formula & space group & method & remark & result \\
\hline
La₂O₉Se₃ & P-1 & HSE06 & - & a-axis lattice thermal conductivity at 300 K (BTE, HSE06) 1.11 W/(m K); HSE06 phonon thermal conductivity in the b direction at 300 K from Boltzmann transport theory 1.13 W/(m K); HSE06 lattice thermal conductivity κ_lat in the c direction at 300 K from the phonon Boltzmann equation 1.17 W/(m K); phonon mean-free-path at a normalised accumulated thermal conductivity of 0.5 at 300 K (Peierls–Boltzmann equation, HSE06) 11.3 nm; average lattice thermal conductivity without isotope scattering at 300 K from the Boltzmann transport equation using HSE06 1.09 W/(m K); relative weight of the four-phonon channel in the scattering of phonons that carry heat, from HSE06-based Boltzmann transport at 300 K 10.2 % \\
B₄CuLi₆O₁₀ & P-1 & HSE06 & without scattering by spins & a-axis lattice thermal conductivity at 300 K (BTE, HSE06) 3.18 W/(m K); HSE06 phonon thermal conductivity in the b direction at 300 K from Boltzmann transport theory 3.27 W/(m K); HSE06 lattice thermal conductivity κ_lat in the c direction at 300 K from the phonon Boltzmann equation 3.08 W/(m K); average lattice thermal conductivity without isotope scattering at 300 K from the Boltzmann transport equation using HSE06 3.31 W/(m K); phonon thermal conductivity in the direction of highest conductivity at 300 K from HSE06 Boltzmann transport calculations 4.15 W/(m K) \\